First-principles data

r²SCAN+rVV10 predicts that BaBe2Cl6 in No. 2 has a density of 2.90 g/cm³, an energy above competing phases of 39 meV/atom and a cohesive energy of 4.10 eV/atom.

r²SCAN+rVV10 gives BiS2SbTe in No. 160 a density of 6.23 g/cm³, an energy above competing phases of 21 meV/atom and a cohesive energy of 3.11 eV/atom.